Calculated properties

According to RPBE, the (111) surface of SrIrO4 (space group C2/c) has a DFT-RPBE adsorption energy E_ads of Cl of 0.26 eV.
According to RPBE, the (111) surface of Ti2GaAl (space group P4/mmm) (slab: large) has a DFT-RPBE adsorption energy E_ads of Cl of -2.023 eV.
At the RPBE level, the (211) surface of CaMg4Ga2 (space group P42/mnm) shows a DFT-RPBE adsorption energy E_ads of Cl of -2.148 eV.
According to RPBE, the (110) surface of TaW7 (space group Im-3m) (slab: large) has a DFT-RPBE adsorption energy E_ads of Cl of -1.61 eV.
At the RPBE level, the (110) cubic Ag1 Cu4 Zr1 surface (space group F-43m) (slab: large) shows a DFT-RPBE adsorption energy E_ads of Cl of -1.87 eV, a *OH adsorption energy ΔE from RPBE of -1.28 eV and a RPBE-calculated ΔE_ads(Cl) − ΔE_ads(OH) of -0.592 eV.
According to RPBE, the (100) monoclinic Ni3 Si2 Zr1 surface (space group C2/m) has a DFT-RPBE adsorption energy E_ads of Cl of -1.81 eV, a *OH adsorption energy ΔE from RPBE of -1.16 eV and a RPBE-calculated ΔE_ads(Cl) − ΔE_ads(OH) of -0.653 eV.
According to RPBE, the (10-12) surface of Y3Mg2Tl (space group P-3m1) has a DFT-RPBE adsorption energy E_ads of Cl of -2.632 eV.
According to RPBE, the (001) tetragonal Ge1 Hf1 Zn2 surface (space group P4/mmm) (slab: large) has a DFT-RPBE adsorption energy E_ads of Cl of -1.72 eV, a *OH adsorption energy ΔE from RPBE of -1.25 eV and a RPBE-calculated ΔE_ads(Cl) − ΔE_ads(OH) of -0.469 eV.
According to RPBE, hexagonal Y1 Zn5 (space group P6/mmm) (remark: −1.67 eV and −1.89 eV on other faces) has a DFT-RPBE adsorption energy E_ads of Cl of -1.36 eV.
At the RPBE level, the (121) tetragonal Ni1 Zn4 surface (space group I4/m) (slab: large) (remark: relaxed again to a volume 9% larger than its try's) shows a DFT-RPBE adsorption energy E_ads of Cl of -0.59 eV, a *OH adsorption energy ΔE from RPBE of 0.15 eV and a RPBE-calculated ΔE_ads(Cl) − ΔE_ads(OH) of -0.748 eV.
At the RPBE level, the (100) cubic Al1 N1 Ti3 surface (space group Pm-3m) shows a DFT-RPBE adsorption energy E_ads of Cl of -2.081 eV.
At the RPBE level, the (11-20) hexagonal Al1 Hf1 Ti1 surface (space group P6_3/mmc) (slab: large) shows a DFT-RPBE adsorption energy E_ads of Cl of -2.532 eV.
At the RPBE level, the (101) monoclinic Al3 Cu6 Zn1 surface (space group P2_1/m) shows a DFT-RPBE adsorption energy E_ads of Cl of -0.508 eV.
According to RPBE, the (11-20) surface of Ti3Cu4Al2 (space group P-3m1) has a DFT-RPBE adsorption energy E_ads of Cl of -1.977 eV.